In-Ga-O in the amorphous phase (In:Ga at. ratio 1:1), In atom (with a share of the trapped electrons; neighbours O at 2.02, 2.09 and 2.23 Å; nearest metal Ga at 2.69 Å; 1.57 Å from the defect) at an O vacancy holding one H (charge -1; as H on metal; the missing O was bonded to 3 In and 1 Ga; nearest metals In at 1.6 Å, Ga at 1.7 Å, In at 2.4 Å, In at 2.4 Å and Ga at 3.6 Å)
functional: HSE06 ΔSCF on r2SCAN geometries
remark: not checked against measurements; a learned potential made the glass; metals trap two of the electrons, and in HSE06 such forms are almost never as stable as charge +1; without the cell's charged background, about 0.2 eV higher per unit of positive charge
core-level In 3d binding-energy shift (relative to its element's mean in the defect-free film): -0.15 eV

the aqueous cleavage of the Si-O bond of Si(OH)F2-OSiH3 (a cluster model of SiO2) by OH⁻, 2 further explicit waters, etchant at 1 mol/L, associative path
functional: r2SCAN-D4/SMD//B3LYP-D4
remark: this method missed its lab check
Gibbs energy of the reactant complex relative to the separated reactants (25 °C): -48.5 kJ/mol
Gibbs energy of the first transition state relative to the separated reactants (Si-O forms and 2 H transfers, 25 °C): -1.1 kJ/mol
Gibbs energy of the intermediate relative to the separated reactants (adduct, 25 °C): -65.7 kJ/mol
Gibbs energy of the second transition state relative to the separated reactants (Si-O breaks, 25 °C): -20.8 kJ/mol
Gibbs energy of the product complex relative to the separated reactants (25 °C): -56.3 kJ/mol

Hf0.5Zr0.5O2:Lu (Pca2₁, 6.25% cation-site substitution, 1.56% of O sites vacant for charge balance), (111)-oriented film at 0% epitaxial strain, biaxial, one Hf15Zr15Lu2O63 special quasirandom structure, uniform switching through the Pbcm phase, oxygen ions passing through the cation planes
functional: r2SCAN+rVV10
volume per cation site (at the transition state): 33.20 Å³
computed band gap (at the transition state): 3.78 eV

hydroxyl-covered MgO(111) with a starting bridging OH coverage of 13.1 nm⁻², after HCl adsorption to 8.7 nm⁻², reaction HCl(g) → HCl(surface, split or whole), 0.92 nm^2 surface supercell
functional: RPBE//r2SCAN+rVV10
remark: not checked against measurements; a rebuilt layer, which a real surface needn't reach
mean reaction energy (from zero up to this coverage): -0.38 eV
mean reaction energy (from 6.6 per nm² up to this coverage): -0.11 eV

amorphous In-Ga-Zn oxide (In:Ga:Zn = 2:1:3), O atom (bonded to 2 In, 1 Ga and 1 Zn; 2.75 Å from the defect) at an O vacancy holding one H (charge -1; as H on metal; the missing O was bonded to 2 In and 1 Ga; nearest metals Ga at 2.0 Å, In at 2.4 Å, In at 2.4 Å, Zn at 3.1 Å and Ga at 3.1 Å)
functional: HSE06 on r2SCAN geometries
remark: such values missed their lab check; a learned potential made the glass; it may ionize in a larger cell; metals trap two of the electrons, and in HSE06 such forms are almost never as stable as charge +1; includes a lasting rearrangement of the glass
quadrupole coupling C_Q of ¹⁷O: -3.35 MHz

H-terminated Si(001)-(2×1) under +1.5% biaxial strain, neutral N atom on Si's site, periodic surface cell, 2.44 nm²
functional: r2SCAN+rVV10
mean length of the N atom's bonds to the host (in the ninth atomic layer): 1.85 Å
mean length of the N atom's bonds to the host (in the top atomic layer, without that site's H): 1.82 Å

clean Mo(110) + 4.8 Br/nm², recoil ejection of MoBr from the surface, outward normal recoil on the MoBr moiety as a whole, bridging ligands shared with neighbours included, surface coordination 10 Mo-Mo/2 Br-Mo, Mo 2.13 Å down from the highest atom, 0.84 nm² surface cell, 0 K, 9.63 eV, one trajectory
functional: r2SCAN molecular dynamics
gain in potential energy (at 171.67 fs): 7.60 eV
gain in potential energy (at 231.67 fs): 8.20 eV
gain in potential energy (at 327.67 fs): 8.13 eV

AlF3 adsorbed on Al-terminated NiAl(100)
functional: detailed balance with unit sticking on RPBE//rev-vdW-DF2
remark: the same calculation in rev-vdW-DF2 missed its lab check on binding energies
log10 of the desorption rate constant in s⁻¹ (200 °C): -4.8
log10 of the desorption rate constant in s⁻¹ (300 °C): -1.1
log10 of the desorption rate constant in s⁻¹ (400 °C): 1.5

C (Fd-3m, no. 227), defect pair of substitutional S and a H interstitial, defect charge -1, Cs point symmetry
functional: r²SCAN
bond length H-S (at the defect): 1.276 Å
net spin moment: 0 μB

COOH adsorbed on the Ir(211) surface with 1.6 preadsorbed EtCp ligands per nm², cell cross-section 1.82 nm^2
functional: RPBE//rev-vdW-DF2
remark: the same calculation in rev-vdW-DF2 missed its lab check on clean surfaces; the clean surface's cell may differ in width
change in adsorption energy from the clean surface (positive if weaker): 0.09 eV

a-SiO2 with a low mass density, reaction Si-O + NH3 → Si-NH2 + H-O of one molecule with one Si-O bond, mean from a sample of 3 typical bonds
functional: r2SCAN on r2SCAN+rVV10 geometries
remark: the same calculation in r2SCAN+rVV10 missed its lab check on reaction energies; the glass is a bond-switching model
reaction energy (from the free gas and the empty glass, negative if favourable): 1.07 eV

gas-phase protolysis Pt(MeCp)(CH3)2F + HF → Pt(MeCp)(CH3)F2 + CH4
functional: r2SCAN-D4//ωB97X-D3(BJ)
remark: the same calculation in ωB97M-V missed its lab check on activation energies; part of the path wasn't followed, so the barrier may be higher
activation enthalpy at 298 K (from separated reactants, singlet path): 120.2 kJ/mol